First-principles data

AlCl(ads) on Ni(111), A = 0.85 nm²; rev-vdW-DF2 (remark: lies above a mixture of thinner and denser layers in rev-vdW-DF2); work function (2.4 per nm²): 5.77 eV; mean Bader charge per adsorbate (2.4 per nm²): 1.03 e
P-doped silica glass (PSG, atomic P/Si = 1/8, Si<sub>32</sub>P<sub>4</sub>O<sub>74</sub> supercell), reaction Si-O + HCl → Si-Cl + H-O of one molecule with one Si-O bond, one bond chosen as representative, 1.61 Å long, coordination 4 O at the attacked Si and 2 Si at the leaving O, angle at that O 158°; r2SCAN on r2SCAN+rVV10 geometries (remark: the same calculation in r2SCAN+rVV10 missed its lab check on reaction energies; the glass is a bond-switching model); reaction energy (from the free gas and the empty glass, negative if favourable): 0.78 eV
gas-phase ion-pair formation e⁻ + SnEt2 → SnEt⁺ + C2H5⁻ + e⁻; r2SCAN-D4//ωB97X-D3(BJ) (remark: not checked against measurements); thermochemical threshold energy at 0 K: 9.16 eV
amorphous InGaZnO<sub>4</sub>, 96 O atoms, quenched sample no. 7, free of defects; r2SCAN meta-GGA (remark: not checked against measurements; a learned potential made the glass); standard deviation over atoms of the initial-state O 1s shift: 0.39 eV; lowest initial-state O 1s binding-energy shift (relative to their mean): -1.02 eV; highest initial-state O 1s binding-energy shift (relative to their mean): 0.81 eV
HfZrO4 (Cmmm), interstitial B; DD-RSH-CAM (remark: a lower state may be missing; an unsure finite-size correction; a charge may not be stable; the carriers may be the host's own; this method missed its lab check); transition level above valence band (-4/-5): 5.92 eV; transition level below conduction band (-4/-5): 0.53 eV
gas-phase electron-impact dissociative ionization e + ScBr<sub>2</sub>(NH<sub>2</sub>) → ScBr(NH<sub>2</sub>)⁺ + Br + 2e; CCSD(T)//ωB97X-D3(BJ) (remark: not checked against measurements); thermochemical threshold energy at 0 K: 11.17 eV
H/Si(001)-(2×1) (fully covered apart from the reacting sites), band of the bend of GeH bonded to Ge and two Si (the lower in wavenumber of 2 such; one mode per cell) at the reacting site after the step H2O(g) → OH* + H* (at the two atoms of one dimer (bare Ge and bare Ge)), simulation cell of 2.4 nm²; rev-vdW-DF2 (remark: the product may have lower forms); harmonic wavenumber: 506 cm-1
gaseous InH3(AsH3); PBE0-D3(BJ); dipole moment: 3.15 D; HOMO energy: -7.67 eV; computed HOMO-LUMO gap: 6.66 eV; zero-point energy: 108.4 kJ/mol; standard entropy at 298 K: 339 J/(mol K); harmonic wavenumber of the strongest infrared band: 597 cm-1
bimolecular gas-phase insertion step SiCl<sub>2</sub> + SiH<sub>2</sub>Cl<sub>2</sub> → SiHCl<sub>2</sub>SiHCl<sub>2</sub>; ωB97X-D3(BJ); activation entropy at 298 K and 1 bar (from separated reactants, singlet path): -160.6 J/(mol K); zero-point contribution to the activation enthalpy (from separated reactants, singlet path): -2.5 kJ/mol
In-Ga-O in the amorphous phase (In:Ga at. ratio 1:1), In atom (bonded to 5 O and 1 H; to 5 O without the defect; 1.99 Å from the defect) at an O vacancy holding one H (charge +1; as H on metal; the missing O was bonded to 3 In; nearest metals In at 2.0 Å, In at 2.2 Å, In at 2.5 Å, Ga at 3.4 Å and In at 3.4 Å); r2SCAN meta-GGA (remark: such values missed their lab check, which had only other elements; a learned potential made the glass); quadrupole coupling C_Q of ¹¹⁵In: -352 MHz; field-gradient asymmetry η: 0.78
clean (-111)-oriented monoclinic ZrO<sub>2</sub> surface, Hf atom (in Cl2Hf; bonded to 2 Cl, and to 3 O of the surface) of the adsorbed product of the step HfCl3* → HfCl2* + Cl* (earlier: HfCl4 dissociates at its bond to Cl), adsorbed at a surface density of 0.75 × 10¹⁴ per cm²; HSE06 ΔSCF on r2SCAN+rVV10 geometries (remark: not checked against measurements; the product may have lower forms; less sure for a transition metal in a compound); core-level Hf 4f7/2 binding-energy shift (relative to Hf bonded to 4 Cl in gaseous HfCl4): -2.31 eV
alpha-quartz silica, Ge–Al defect pair (Ge<sub>Si</sub>–Al<sub>Si</sub>), charge -1, atom: O with 1 Ge at 1.70 Å and 1 Al at 1.74 Å, 1.7 Å from the defect; r2SCAN meta-GGA; Bader charge of O (ground state): -1.40 e; change in the Bader charge of O (from the perfect crystal): 0.23 e
Al substituting for Hf at the 180° domain wall on (010) in ferroelectric orthorhombic (Pca2_1) HfO<sub>2</sub>, with the tetragonal pattern reversed and the polar layers in register, which is locally Pbca, at -2% biaxial strain across the polar axis, charge -1, defect at (0, 0, 0) of the non-polar parent's cell, one defect per 52 Å² of wall; LDA on r2SCAN+rVV10 geometries (remark: not checked against measurements; uncorrected for its images' field, which can attract the wall); binding energy to the wall (positive if they attract): 0.017 eV; size of its energy difference between the two domains: 0.000 eV
the reaction MoH* + H* → Mo* + H2* on Mo(110); harmonic transition-state theory on optB88-vdW//rev-vdW-DF2 (remark: the same calculation in rev-vdW-DF2 missed its lab check on barriers; only an estimate, as no saddle converged); log10 of the forward rate constant in s⁻¹ (200 °C, per site at unit coverages): 3.6; log10 of the forward rate constant in s⁻¹ (300 °C, per site at unit coverages): 5.5; log10 of the forward rate constant in s⁻¹ (400 °C, per site at unit coverages): 6.8; log10 of the backward rate constant in s⁻¹ (300 °C, per site at unit coverages): 12.0
clean (-111)-oriented monoclinic HfO<sub>2</sub> surface, surface Hf atom (bonded to 6 O, and to O of the adsorbate; 1.0 Å below the adsorbate-free surface's top heavy atom; one of 2 alike) beside intact adsorbed acetylacetone (enol), adsorbed at a surface density of 0.76 × 10¹⁴ per cm²; HSE06 ΔSCF on r2SCAN+rVV10 geometries (remark: its lab check passed, but had no case like this; at best metastable, as a reacted form is lower; less sure for a transition metal in a compound); core-level Hf 4f7/2 binding-energy shift (relative to the substrate's own line): 0.09 eV
aqueous cleavage of the Sn-O bond of Sn(OH)3-OZn(OH)(H2O)2 (a cluster model of an oxide of In, Ga, Zn or Sn, such as IGZO or ITO) by HCl, 1 M pre-complexed etchant, +3 explicit H2O, new metal-ligand bond forms first; r2SCAN-D4/SMD//B3LYP-D4 (remark: this method missed its lab check; the metal has fewer neighbors than in many solids, so may react far more easily than its film; the metal may hold too few waters; ωB97M-V's barriers on metals are below measured ones; forms with a further bridge, which can be much lower, were left out); Gibbs energy barrier at 25 °C (largest rise from the reactants or any minimum reached first): 62.1 kJ/mol; log10 of the Eyring rate per bond in s⁻¹ (25 °C, 1 mol/L of preassociated etchant): 1.9
LaOs<sub>4</sub>B<sub>4</sub> (P4<sub>2</sub>/n, tetragonal), cell and coordinates from the r²SCAN meta-GGA; HSE06 + Boltzmann transport with a constant mean free path (remark: the same calculation in r2SCAN missed its lab check); ordinary weak-field Hall coefficient at 295 K (negative if electron-like) (field along a): 5.01 ×10⁻¹⁰ m³/C; ordinary weak-field Hall coefficient at 295 K (negative if electron-like) (field along c): 5.87 ×10⁻¹⁰ m³/C; ordinary weak-field Hall coefficient at 295 K (negative if electron-like) (averaged over directions): 5.30 ×10⁻¹⁰ m³/C
reaction ZrCl2* + H* → ZrCl* + HCl* on Si-terminated ZrSi2(021) (axes c < a < b); rev-vdW-DF2 (remark: this method missed its lab check; the top lies below the separated reactants or products); activation barrier from the separately adsorbed reactants: 2.05 eV
clean Al(111) surface, etch step HBr(g) → Br (on 1 Al) + H (on 3 Al) (HBr breaking its H-Br bond), cell area 1.10 nm²; transition-state theory on RPBE//r2SCAN+rVV10 (remark: not checked against measurements); log10 of the rate of crossing the barrier in s⁻¹ (from the gas at 1 Torr, per free site, 600 °C): 2.5
In-Zn-O in the amorphous phase (In:Zn at. ratio 1:1), O atom (bonded to 2 In and 2 Zn; 2.79 Å from the defect) at an O vacancy holding two H (charge +2; as one H on metal and a hydroxyl; the missing O was bonded to 2 In and 1 Zn; nearest metals Zn at 1.9 Å, In at 2.0 Å, In at 2.3 Å, In at 3.2 Å and In at 3.4 Å); r2SCAN meta-GGA (remark: not checked against measurements; a learned potential made the glass; without the cell's charged background, about 0.2 eV higher per unit of positive charge; with the core hole its sign may differ); initial-state O 1s binding-energy shift (relative to its element's mean in the defect-free film): 0.04 eV; initial-state O 1s binding-energy shift (relative to the same atom without the defect): 0.14 eV
gaseous SnMe3(dmae)⁺, doublet, cation of: (2-dimethylaminoethoxo)trimethyltin; ωB97X-D3(BJ); zero-point energy: 6.868 eV
In<sub>2</sub>O<sub>3</sub> (space group Ia-3) with 6.25% of the In atoms replaced by Tl (1.9×10²¹ cm⁻³), periodically repeated neutral dopants, site with 6 O neighbors and point symmetry 2, r2SCAN lattice constants of the pristine host, no SOC; HSE06 on r2SCAN geometries (remark: not checked against measurements; another form is close in energy, and other methods may prefer it); number of free carriers per dopant in the host's bands: 0.00
amorphous In-Ga-Zn oxide (In:Ga:Zn = 2:1:1), O atom (neighbours Zn at 1.95 Å (which has 4 O), Zn at 2.01 Å (4 O), In at 2.04 Å (4 O), Zn at 2.34 Å (5 O); 3.06 Å from the defect) at an O vacancy (charge 0; the missing O was bonded to 3 In and 1 Zn; nearest metals Zn at 1.7 Å, In at 2.1 Å, In at 2.1 Å, In at 2.6 Å and In at 3.5 Å); r2SCAN with a full core hole (remark: such values missed their lab check; a learned potential made the glass); shift of the onset of the O K-edge absorption (relative to the same atom without the defect): -0.08 eV; shift of the centroid of the O K-edge absorption (relative to the same atom without the defect): 0.11 eV
O at the asymmetric 35.4° grain boundary (1 -4 1)/(-11 -4 5) (Σ27) in fcc Cu, lowest-energy configuration from the search, coverage 2.46 nm⁻²; r2SCAN meta-GGA (remark: the solute changed the boundary's structure); shortest O-Cu distance: 1.94 Å; mean Bader charge of the O solute atoms: -1.10 e; mean Voronoi volume of the O solute atoms: 10.4 Å³
α-Al2O3 (R-3c), F on O's site, charge 0, spin 1/2, about C2 symmetry, nucleus: Al with 5 O at 1.82 to 2.02 Å, with the most spin, mean of 2 alike; DD-PBE0 on HSE06 geometries (remark: this charge is never the stable one); quadrupole coupling eQVzz/h of ²⁷Al: -5.48 MHz; net spin on the atom (in its Voronoi cell): 0.218 electrons
surface reaction CH<sub>3</sub>CH<sub>2</sub>CH<sub>3</sub>(a) → CH<sub>3</sub>CH<sub>2</sub>CH<sub>2</sub>(a) + H(a) on the Si termination of hexagonal MoSi<sub>2</sub>(10-11); rev-vdW-DF2 (remark: not checked against measurements); reaction energy (each species adsorbed separately): -0.28 eV
Ru(0001), with a quarter layer of O in hcp hollows (2×2), C atom (bonded to O and S, and to 3 Ru of the surface) of intact adsorbed COS, coverage 0.99 per nm²; PBEsol ΔSCF on r2SCAN+rVV10 geometries (remark: its lab check passed, but had no case like this; partly dissociated, with a bond stretched by over 18%; at best metastable, as a reacted form is lower); core-level C 1s binding energy (from the Fermi level, calibrated to one measured line): 285.69 eV
boundary in a bicrystal of MnP-type NiSi twinned on (221); r2SCAN meta-GGA (remark: a lower structure may exist); shortest Ni-Ni distance: 2.48 Å; shortest Ni-Si distance: 2.19 Å; shortest Si-Si distance: 2.30 Å
the reaction CH3OH* → CH3O* + H* on Si-terminated CoSi2(111); rev-vdW-DF2 (remark: not checked against measurements); reaction energy (each species adsorbed separately): -0.66 eV
CrB-type scandium monosilicide; HSE06 hybrid DFT (remark: not checked against measurements); ballistic conductance per area (across the (001) plane): 0.822 ×10¹⁵ S/m²; ballistic conductance per area (across the (100) plane): 0.262 ×10¹⁵ S/m²; ballistic conductance per area (across the (010) plane): 0.326 ×10¹⁵ S/m²; ballistic conductance per area (across the (110) plane): 0.279 ×10¹⁵ S/m²; ballistic conductance per area (across the (101) plane): 0.632 ×10¹⁵ S/m²; ballistic conductance per area (across the (011) plane): 0.775 ×10¹⁵ S/m²
zircon-type hafnium silicate, Hf monovacancy (V<sub>Hf</sub>), spin-polarized, total moment 0 μB at charge state 0 and 1 μB at charge state -1; DD-r2SCAN (remark: a lower electronic state was found; one charge is never the lowest (negative U); such values missed their lab check); vertical emission energy if radiative (electron capture at charge 0): 1.06 eV; vertical photoionization energy (hole release from charge 0): 7.53 eV
amorphous indium gallium zinc oxide with an atomic ratio of In:Ga:Zn = 3:1:1, Zn atom (bonded to 4 O; 3.64 Å from the defect) at an O vacancy holding one H (charge +1; as H on metal; the missing O was bonded to 2 In and 1 Zn; nearest metals In at 1.9 Å, In at 2.2 Å, Zn at 3.0 Å, Ga at 3.2 Å and In at 3.7 Å); HSE06 on r2SCAN geometries (remark: such values missed their lab check; a learned potential made the glass; includes a lasting rearrangement of the glass; the sign means little, as η is near 1); quadrupole coupling C_Q of ⁶⁷Zn: -21.5 MHz